Simulation summary

Compound  Space group  Case  Method  Remark  Result
ScMo2S4Cl3  P312  -  r2SCAN+rVV10, harmonic  -  lowest optical phonon at Γ (negative if imaginary) by r2SCAN 11 cm⁻¹; highest phonon at Γ without the LO shift by r2SCAN 473 cm⁻¹; lowest phonon among the waves that double the cell (negative if imaginary) by r2SCAN 6 cm⁻¹; most imaginary phonon (negative, or 0 if there is none) by r2SCAN 0 cm⁻¹; top of the phonon spectrum by r2SCAN 474 cm⁻¹; mean phonon frequency by r2SCAN 253 cm⁻¹
Li2Cu5Zn5  P3m1  -  DFT-r2SCAN  -  density 7.32 g/cm³; energy above competing phases 13 meV/atom; cohesive energy 2.62 eV/atom; states at Fermi level 0.26 per eV per atom
V6SiC3  P21/m  -  DFT-r2SCAN  -  share of the positive part of the expansion at 300 K that modes with a negative Grüneisen parameter cancel, by r2SCAN 0.00 %; mean linear thermal expansion at 300 K in the full quasi-harmonic approximation by r2SCAN 6.1 10⁻⁶/K; mismatch between 21 × 10⁻⁶/K and the mean linear thermal expansion at 300 K by r2SCAN 15.0 10⁻⁶/K
K2NiF5  P4/mmm  -  r2SCAN+U  -  calculated band gap 1.80 eV
K3Zn7TlSn6Sb10  R3c  (02-21) facet  DFT-r2SCAN  -  surface energy 0.40 J/m2
CdZnSbAs  Pca21  -  DFT-r2SCAN  -  lattice thermal conductivity along a at 300 K by the Boltzmann equation in r2SCAN 1.12 W/(m K); lattice thermal conductivity along b at 300 K by the Boltzmann equation in r2SCAN 1.24 W/(m K); lattice thermal conductivity along c at 300 K by the Boltzmann equation in r2SCAN 1.25 W/(m K); free path beyond which half of the heat is carried at 300 K by the Boltzmann equation in r2SCAN 54.4 nm; mean lattice thermal conductivity with one isotope of each element at 300 K by the Boltzmann equation in r2SCAN 1.21 W/(m K); share of the heat-carrying phonons' scattering that is by four-phonon collisions at 300 K by the Boltzmann equation in r2SCAN 8.8 %
BaLaAlTiO6  F-43m  -  DFT-r2SCAN  -  volume 11.8 Å³/atom
InNbO3  R-3  -  r2SCANh  without LO-TO splitting  highest zone-center phonon 774 cm-1